Simulation summary

La3SiN4F (Pnma), (011) surface, ending in F over La
functional: r2SCAN
outer atoms move out from slab middle (F): -0.11 Å

Cd3SSe2 (Cc, No. 9), interstitial Se (Se_i)
functional: r2SCAN+rVV10 with HSE06 band edges
zero phonon line (electron capture at charge +1): 1.23 eV
relaxation energy (electron capture at charge +1): 0.31 eV
mean phonon energy (electron capture at charge +1): 22 meV
lower bound on the Huang Rhys factor (electron capture at charge +1): 14.4
classical barrier to nonradiative capture (electron capture at charge +1): 0.67 eV
emission peak if radiative (electron capture at charge +1): 0.92 eV

Dy5Tl3(10-10) surface (P63/mcm, No. 193), Dy-terminated, with Dy and Tl beneath
functional: r2SCAN
work function: 3.11 eV

Bi2O21S6 (P-1, No. 2), self-localized hole
functional: r2SCAN+rVV10
trapping energy: 1.32 eV
level above valence band: 2.86 eV
distortion energy: 1.54 eV

F3Y(10-10) surface (P-3c1, No. 165), F-terminated, with YF, F and F beneath
functional: r2SCAN
calculated gap at face: 7.52 eV

GexSn1−xSe (x = 0.375) (Pnma, No. 62), configurationally random alloy
functional: r2SCAN+rVV10
volume: 25.9 Å³/atom

CdHgS2 (Pna21, No. 33), S vacancy (V_S), Wyckoff site 4a, x = 0.08, y = 0.62, z = 0.63
functional: r2SCAN+rVV10 with HSE06 band edges
remark: further charges may be stable
transition level above valence band (+2/0): 0.68 eV
transition level below conduction band (+2/0): 0.64 eV

Cu2S2SiTe2Zn (C2, No. 5), Zn vacancy (V_Zn)
functional: r2SCAN with HSE06 band edges
unpaired electrons (charge 0): 0.00
unpaired electrons (charge -1): 1
unpaired electrons (charge -2): 0.00